{"formula": "amorphous In-Zn-O with In:Zn = 1:5", "case": "Zn atom (neighbours O at 1.98, 1.99 and 2.01 Å; H at 1.66 Å; nearest metal Zn at 2.69 Å; 1.66 Å from the defect) at an O vacancy holding two H (charge +2; as one H on metal and a hydroxyl; the missing O was bonded to 4 Zn; nearest metals Zn at 1.9 Å, Zn at 2.0 Å, Zn at 2.2 Å, Zn at 2.4 Å and Zn at 2.7 Å)", "xc": "r2SCAN", "remark": "not checked against measurements; a learned potential made the glass; without the cell's charged background, about 0.2 eV higher per unit of positive charge; with the core hole its sign may differ", "initial-state Zn 1s core-level binding energy shift relative to the Zn average in the defect-free film [eV]": 0.70, "Zn 1s binding energy shift in the initial-state approximation, relative to the same atom without the defect [eV]": 0.70}
{"formula": "amorphous In-Ga-Zn-O (In:Ga:Zn = 2:1:1)", "case": "Zn atom (bonded to 4 O; 3.03 Å from the defect) at an O vacancy with one H 2.9 Å away (charge -1; as H on metal; the missing O was bonded to 2 In, 1 Ga and 1 Zn; the metals nearest to the vacant site are Ga at 1.6 Å, In at 1.9 Å, Zn at 2.3 Å, In at 2.3 Å and Zn at 3.0 Å)", "xc": "r2SCAN", "remark": "not checked against measurements; a learned potential made the glass; it may ionize in a larger cell; metals trap two of the electrons, and in HSE06 such forms are almost never as stable as charge +1; without the cell's charged background, about 0.2 eV higher per unit of positive charge; with the core hole its sign may differ", "initial-state Zn 1s core-level binding energy shift relative to the Zn average in the defect-free film [eV]": 0.30, "Zn 1s binding energy shift in the initial-state approximation, relative to the same atom without the defect [eV]": -0.09}
{"formula": "amorphous Ga-Zn oxide (Ga:Zn = 1:5)", "case": "Zn atom (bonded to 3 O; to 4 O without the defect; 2.43 Å from the defect) at an O vacancy holding two H (charge +2; as one H on metal and a hydroxyl; the missing O was bonded to 4 Zn; nearest metals Zn at 1.9 Å, Zn at 2.0 Å, Zn at 2.4 Å, Zn at 2.7 Å and Zn at 3.5 Å)", "xc": "r2SCAN", "remark": "not checked against measurements; a learned potential made the glass; without the cell's charged background, about 0.2 eV higher per unit of positive charge; with the core hole its sign may differ", "initial-state Zn 1s core-level binding energy shift relative to the Zn average in the defect-free film [eV]": 0.94, "Zn 1s binding energy shift in the initial-state approximation, relative to the same atom without the defect [eV]": 0.80}
{"formula": "amorphous In-Ga-Zn oxide (In:Ga:Zn = 1:1:2)", "case": "Zn atom (bonded to 4 O; 2.41 Å from the defect) at an O vacancy with one H 2.4 Å away (charge -1; as H on metal; the missing O was bonded to 1 In, 1 Ga and 2 Zn; the metals nearest to the vacant site are Zn at 1.5 Å, Zn at 1.6 Å, In at 2.0 Å, Ga at 3.0 Å and Ga at 3.6 Å)", "xc": "r2SCAN", "remark": "not checked against measurements; a learned potential made the glass; it may ionize in a larger cell; metals trap two of the electrons, and in HSE06 such forms are almost never as stable as charge +1; includes a lasting rearrangement of the glass; without the cell's charged background, about 0.2 eV higher per unit of positive charge; with the core hole its sign may differ", "initial-state Zn 1s core-level binding energy shift relative to the Zn average in the defect-free film [eV]": 0.21, "Zn 1s binding energy shift in the initial-state approximation, relative to the same atom without the defect [eV]": -0.11}
{"formula": "amorphous Ga-Zn oxide (Ga:Zn = 1:1)", "case": "Zn atom (bonded to 4 O; 2.11 Å from the defect) at an O vacancy (charge +2; the missing O was bonded to 2 Ga and 1 Zn; nearest metals Ga at 2.0 Å, Ga at 2.1 Å, Zn at 2.1 Å, Ga at 2.2 Å and Ga at 3.2 Å)", "xc": "r2SCAN", "remark": "not checked against measurements; a learned potential made the glass; includes a lasting rearrangement of the glass; without the cell's charged background, about 0.2 eV higher per unit of positive charge; with the core hole its sign may differ", "initial-state Zn 1s core-level binding energy shift relative to the Zn average in the defect-free film [eV]": -0.11, "Zn 1s binding energy shift in the initial-state approximation, relative to the same atom without the defect [eV]": 0.08}
{"formula": "amorphous In-Ga-Zn-O (In:Ga:Zn = 2:1:3)", "case": "Zn atom (bonded to 3 O; to 4 O without the defect; 2.43 Å from the defect) at interstitial H (charge -1; as a hydroxyl; nearest metals Zn at 2.1 Å, Zn at 2.3 Å, Zn at 2.4 Å, In at 2.5 Å and In at 2.7 Å)", "xc": "r2SCAN", "remark": "not checked against measurements; a learned potential made the glass; the structure isn't a minimum in HSE06; metals trap two of the electrons, and in HSE06 such forms are almost never as stable as charge +1; includes a lasting rearrangement of the glass; without the cell's charged background, about 0.2 eV higher per unit of positive charge; with the core hole its sign may differ", "initial-state Zn 1s core-level binding energy shift relative to the Zn average in the defect-free film [eV]": 0.72, "Zn 1s binding energy shift in the initial-state approximation, relative to the same atom without the defect [eV]": 0.84}
{"formula": "amorphous In-Ga-Zn oxide (In:Ga:Zn = 1:4:1)", "case": "Zn atom (bonded to 4 O; to 5 O without the defect; 3.80 Å from the defect) at an O vacancy with one H 2.6 Å away (charge -1; as H on metal; the missing O was bonded to 1 In and 2 Ga; the metals nearest to the vacant site are Ga at 1.4 Å, In at 1.9 Å, Ga at 2.1 Å, Zn at 3.1 Å and Ga at 3.4 Å)", "xc": "r2SCAN", "remark": "not checked against measurements; a learned potential made the glass; metals trap two of the electrons, and in HSE06 such forms are almost never as stable as charge +1; without the cell's charged background, about 0.2 eV higher per unit of positive charge; with the core hole its sign may differ", "initial-state Zn 1s core-level binding energy shift relative to the Zn average in the defect-free film [eV]": -0.21, "Zn 1s binding energy shift in the initial-state approximation, relative to the same atom without the defect [eV]": -0.17}
{"formula": "amorphous In-Ga-Zn-O (In:Ga:Zn = 1:3:6)", "case": "Zn atom (bonded to 4 O; 2.62 Å from the defect) at an O vacancy holding one H (charge -1; as H on metal; the missing O was bonded to 1 Ga and 3 Zn; nearest metals Zn at 1.5 Å, Ga at 1.7 Å, Zn at 2.0 Å, Zn at 2.3 Å and Ga at 3.5 Å)", "xc": "r2SCAN", "remark": "not checked against measurements; a learned potential made the glass; metals trap two of the electrons, and in HSE06 such forms are almost never as stable as charge +1; without the cell's charged background, about 0.2 eV higher per unit of positive charge; with the core hole its sign may differ", "initial-state Zn 1s core-level binding energy shift relative to the Zn average in the defect-free film [eV]": 0.35, "Zn 1s binding energy shift in the initial-state approximation, relative to the same atom without the defect [eV]": -0.02}
{"formula": "amorphous Ga-Zn oxide (Ga:Zn = 1:2)", "case": "Zn atom (bonded to 4 O; 3.98 Å from the defect) at an O vacancy (charge +2; the missing O was bonded to 1 Ga and 2 Zn; nearest metals Zn at 2.4 Å, Ga at 2.4 Å, Zn at 3.0 Å, Zn at 3.2 Å and Zn at 3.5 Å)", "xc": "r2SCAN", "remark": "not checked against measurements; a learned potential made the glass; without the cell's charged background, about 0.2 eV higher per unit of positive charge; with the core hole its sign may differ", "initial-state Zn 1s core-level binding energy shift relative to the Zn average in the defect-free film [eV]": -0.48, "Zn 1s binding energy shift in the initial-state approximation, relative to the same atom without the defect [eV]": -0.31}
{"formula": "amorphous Ga-Zn-O with Ga:Zn = 5:1", "case": "Zn atom (bonded to 4 O; 3.66 Å from the defect) at an O vacancy holding two H (charge 0; as two H on metals; the missing O was bonded to 2 Ga and 1 Zn; nearest metals Ga at 1.7 Å, Ga at 1.9 Å, Zn at 2.0 Å, Ga at 3.0 Å and Ga at 3.2 Å)", "xc": "r2SCAN", "remark": "not checked against measurements; a learned potential made the glass; with the core hole its sign may differ", "initial-state Zn 1s core-level binding energy shift relative to the Zn average in the defect-free film [eV]": -0.05, "Zn 1s binding energy shift in the initial-state approximation, relative to the same atom without the defect [eV]": -0.39}
{"formula": "amorphous In-Ga-Zn oxide (In:Ga:Zn = 1:2:1)", "case": "Zn atom (bonded to 4 O; 2.83 Å from the defect) at interstitial H (charge -1; as a hydroxyl; nearest metals Zn at 2.3 Å, Zn at 2.4 Å, Ga at 2.6 Å, Zn at 2.8 Å and Ga at 3.1 Å)", "xc": "r2SCAN", "remark": "not checked against measurements; a learned potential made the glass; metals trap two of the electrons, and in HSE06 such forms are almost never as stable as charge +1; without the cell's charged background, about 0.2 eV higher per unit of positive charge; with the core hole its sign may differ", "initial-state Zn 1s core-level binding energy shift relative to the Zn average in the defect-free film [eV]": -0.12, "Zn 1s binding energy shift in the initial-state approximation, relative to the same atom without the defect [eV]": -0.18}
{"formula": "amorphous In-Ga-Zn oxide (In:Ga:Zn = 3:2:1)", "case": "Zn atom (bonded to 4 O; 3.92 Å from the defect) at interstitial H (charge -1; as a hydroxyl; nearest metals Ga at 2.5 Å, In at 2.6 Å, Zn at 2.6 Å, Zn at 3.0 Å and In at 3.1 Å)", "xc": "r2SCAN", "remark": "not checked against measurements; a learned potential made the glass; it may ionize in a larger cell; metals trap two of the electrons, and in HSE06 such forms are almost never as stable as charge +1; includes a lasting rearrangement of the glass; without the cell's charged background, about 0.2 eV higher per unit of positive charge; with the core hole its sign may differ", "initial-state Zn 1s core-level binding energy shift relative to the Zn average in the defect-free film [eV]": -0.09, "Zn 1s binding energy shift in the initial-state approximation, relative to the same atom without the defect [eV]": 0.08}
{"formula": "amorphous Ga-Zn-O with Ga:Zn = 2:1", "case": "Zn atom (neighbours O at 1.91, 1.96, 1.98 and 2.14 Å; nearest metal Ga at 3.17 Å; 2.46 Å from the defect) at interstitial H (charge +1; as a hydroxyl; nearest metals Ga at 2.4 Å, Zn at 2.5 Å, Zn at 2.6 Å, Ga at 2.8 Å and Ga at 3.1 Å)", "xc": "r2SCAN", "remark": "not checked against measurements; a learned potential made the glass; without the cell's charged background, about 0.2 eV higher per unit of positive charge; with the core hole its sign may differ", "initial-state Zn 1s core-level binding energy shift relative to the Zn average in the defect-free film [eV]": 0.52, "Zn 1s binding energy shift in the initial-state approximation, relative to the same atom without the defect [eV]": 0.76}
{"formula": "InGaZnO₄ (amorphous)", "case": "Zn atom (bonded to 4 O; 3.58 Å from the defect) at an O vacancy with one H 2.1 Å away (charge -1; as H on metal; the missing O was bonded to 1 Ga and 2 Zn; the metals nearest to the vacant site are Zn at 1.4 Å, Ga at 1.6 Å, Zn at 2.8 Å, Zn at 3.4 Å and Zn at 3.6 Å)", "xc": "r2SCAN", "remark": "not checked against measurements; a learned potential made the glass; metals trap two of the electrons, and in HSE06 such forms are almost never as stable as charge +1; without the cell's charged background, about 0.2 eV higher per unit of positive charge; with the core hole its sign may differ", "initial-state Zn 1s core-level binding energy shift relative to the Zn average in the defect-free film [eV]": 0.40, "Zn 1s binding energy shift in the initial-state approximation, relative to the same atom without the defect [eV]": -0.05}
{"formula": "amorphous In-Zn-O with In:Zn = 1:3", "case": "Zn atom (bonded to 4 O; 3.16 Å from the defect) at an O vacancy with one H 2.5 Å away (charge -1; as H on metal; the missing O was bonded to 1 In and 3 Zn; the metals nearest to the vacant site are Zn at 1.5 Å, Zn at 1.7 Å, In at 2.1 Å, Zn at 2.1 Å and Zn at 3.1 Å)", "xc": "r2SCAN", "remark": "not checked against measurements; a learned potential made the glass; it may ionize in a larger cell; metals trap two of the electrons, and in HSE06 such forms are almost never as stable as charge +1; without the cell's charged background, about 0.2 eV higher per unit of positive charge; with the core hole its sign may differ", "initial-state Zn 1s core-level binding energy shift relative to the Zn average in the defect-free film [eV]": -0.07, "Zn 1s binding energy shift in the initial-state approximation, relative to the same atom without the defect [eV]": -0.05}
{"formula": "amorphous In-Zn-O with In:Zn = 2:1", "case": "Zn atom (neighbours O at 1.92, 1.93 and 1.94 Å; nearest metal In at 2.83 Å; 2.1 Å from the defect) at an O vacancy (charge +2; the missing O was bonded to 2 In and 2 Zn; nearest metals Zn at 2.1 Å, In at 2.4 Å, Zn at 2.5 Å, In at 2.7 Å and In at 3.2 Å)", "xc": "r2SCAN", "remark": "not checked against measurements; a learned potential made the glass; without the cell's charged background, about 0.2 eV higher per unit of positive charge; with the core hole its sign may differ", "initial-state Zn 1s core-level binding energy shift relative to the Zn average in the defect-free film [eV]": 0.87, "Zn 1s binding energy shift in the initial-state approximation, relative to the same atom without the defect [eV]": 1.09}
{"formula": "amorphous In-Zn-O with In:Zn = 1:2", "case": "Zn atom (bonded to 4 O and 1 H; to 4 O without the defect; 1.74 Å from the defect) at an O vacancy with two H 4.1 and 4.2 Å away (charge 0; as two H on metals; the missing O was bonded to 4 In; the metals nearest to the vacant site are In at 2.3 Å, In at 2.6 Å, In at 2.6 Å, In at 2.8 Å and Zn at 3.0 Å)", "xc": "r2SCAN", "remark": "not checked against measurements; a learned potential made the glass; with the core hole its sign may differ", "initial-state Zn 1s core-level binding energy shift relative to the Zn average in the defect-free film [eV]": 0.34, "Zn 1s binding energy shift in the initial-state approximation, relative to the same atom without the defect [eV]": -0.12}
{"formula": "amorphous In-Ga-Zn oxide (In:Ga:Zn = 5:1:6)", "case": "Zn atom (with a share of the trapped electrons; neighbours O at 2.08, 2.11 and 2.17 Å; nearest metal Zn at 2.60 Å; 1.56 Å from the defect) at an O vacancy (charge 0; the missing O was bonded to 4 Zn; nearest metals Zn at 1.6 Å, Zn at 1.6 Å, Zn at 1.7 Å, Zn at 2.1 Å and Ga at 3.5 Å)", "xc": "r2SCAN", "remark": "not checked against measurements; a learned potential made the glass; with the core hole its sign may differ", "initial-state Zn 1s core-level binding energy shift relative to the Zn average in the defect-free film [eV]": 1.15, "Zn 1s binding energy shift in the initial-state approximation, relative to the same atom without the defect [eV]": 0.72}
{"formula": "amorphous In-Ga-Zn-O (In:Ga:Zn = 2:1:2)", "case": "Zn atom (bonded to 4 O; 2.77 Å from the defect) at an O vacancy holding two H (charge +2; as one H on metal and a hydroxyl; the missing O was bonded to 2 In and 1 Zn; nearest metals In at 1.8 Å, Zn at 2.5 Å, Zn at 2.7 Å, In at 2.8 Å and Zn at 3.2 Å)", "xc": "r2SCAN", "remark": "not checked against measurements; a learned potential made the glass; the structure isn't a minimum in HSE06; includes a lasting rearrangement of the glass; without the cell's charged background, about 0.2 eV higher per unit of positive charge; with the core hole its sign may differ", "initial-state Zn 1s core-level binding energy shift relative to the Zn average in the defect-free film [eV]": 0.24, "Zn 1s binding energy shift in the initial-state approximation, relative to the same atom without the defect [eV]": 0.09}
{"formula": "amorphous In-Ga-Zn-O (In:Ga:Zn = 4:2:3)", "case": "Zn atom (bonded to 4 O; to 5 O without the defect; 2.06 Å from the defect) at an O vacancy (charge 0; the missing O was bonded to 2 In and 2 Zn; nearest metals Zn at 1.8 Å, In at 1.9 Å, Zn at 2.1 Å, In at 2.4 Å and Ga at 3.4 Å)", "xc": "r2SCAN", "remark": "not checked against measurements; a learned potential made the glass; with the core hole its sign may differ", "initial-state Zn 1s core-level binding energy shift relative to the Zn average in the defect-free film [eV]": 0.08, "Zn 1s binding energy shift in the initial-state approximation, relative to the same atom without the defect [eV]": 0.94}
{"formula": "amorphous In-Ga-Zn-O (In:Ga:Zn = 1:3:2)", "case": "Zn atom (bonded to 4 O; 3.19 Å from the defect) at an O vacancy holding one H (charge +1; as H on metal; the missing O was bonded to 2 In and 1 Ga; nearest metals In at 1.9 Å, In at 2.1 Å, Ga at 2.8 Å, Zn at 3.3 Å and Ga at 3.4 Å)", "xc": "r2SCAN", "remark": "not checked against measurements; a learned potential made the glass; without the cell's charged background, about 0.2 eV higher per unit of positive charge; with the core hole its sign may differ", "initial-state Zn 1s core-level binding energy shift relative to the Zn average in the defect-free film [eV]": -0.01, "Zn 1s binding energy shift in the initial-state approximation, relative to the same atom without the defect [eV]": 0.02}
{"formula": "amorphous In-Ga-Zn-O (In:Ga:Zn = 5:1:3)", "case": "Zn atom (neighbours O at 1.96, 1.96 and 1.98 Å; H at 1.62 Å; nearest metal Zn at 2.69 Å; 1.62 Å from the defect) at an O vacancy holding one H (charge +1; as H on metal; the missing O was bonded to 3 In and 1 Zn; nearest metals Zn at 1.9 Å, In at 2.1 Å, In at 2.2 Å, In at 2.8 Å and Zn at 3.0 Å)", "xc": "r2SCAN", "remark": "not checked against measurements; a learned potential made the glass; without the cell's charged background, about 0.2 eV higher per unit of positive charge; with the core hole its sign may differ", "initial-state Zn 1s core-level binding energy shift relative to the Zn average in the defect-free film [eV]": 0.69, "Zn 1s binding energy shift in the initial-state approximation, relative to the same atom without the defect [eV]": 0.81}
{"formula": "amorphous In-Ga-Zn-O (In:Ga:Zn = 1:1:4)", "case": "Zn atom (bonded to 4 O; 3.74 Å from the defect) at an O vacancy holding one H (charge -1; as H on metal; the missing O was bonded to 1 In, 1 Ga and 2 Zn; nearest metals Ga at 1.9 Å, Zn at 2.1 Å, In at 2.4 Å, Zn at 2.6 Å and In at 3.3 Å)", "xc": "r2SCAN", "remark": "not checked against measurements; a learned potential made the glass; it may ionize in a larger cell; metals trap two of the electrons, and in HSE06 such forms are almost never as stable as charge +1; without the cell's charged background, about 0.2 eV higher per unit of positive charge; with the core hole its sign may differ", "initial-state Zn 1s core-level binding energy shift relative to the Zn average in the defect-free film [eV]": 0.20, "Zn 1s binding energy shift in the initial-state approximation, relative to the same atom without the defect [eV]": -0.02}
{"formula": "amorphous In-Zn oxide (In:Zn = 1:1)", "case": "Zn atom (bonded to 4 O; 3.32 Å from the defect) at interstitial H (charge +1; as a hydroxyl; nearest metals In at 2.6 Å, In at 2.6 Å, In at 2.8 Å, Zn at 2.9 Å and Zn at 3.1 Å)", "xc": "r2SCAN", "remark": "not checked against measurements; a learned potential made the glass; without the cell's charged background, about 0.2 eV higher per unit of positive charge; with the core hole its sign may differ", "initial-state Zn 1s core-level binding energy shift relative to the Zn average in the defect-free film [eV]": -0.16, "Zn 1s binding energy shift in the initial-state approximation, relative to the same atom without the defect [eV]": -0.10}
{"formula": "amorphous In-Zn-O with In:Zn = 5:1", "case": "Zn atom (bonded to 4 O; to 5 O without the defect; 3.29 Å from the defect) at interstitial H (charge -1; as H on metal; nearest metals In at 1.8 Å, Zn at 1.9 Å, In at 2.8 Å, Zn at 2.9 Å and In at 2.9 Å)", "xc": "r2SCAN", "remark": "not checked against measurements; a learned potential made the glass; usually not the lowest form at this charge; without the cell's charged background, about 0.2 eV higher per unit of positive charge; with the core hole its sign may differ", "initial-state Zn 1s core-level binding energy shift relative to the Zn average in the defect-free film [eV]": 0.01, "Zn 1s binding energy shift in the initial-state approximation, relative to the same atom without the defect [eV]": -0.07}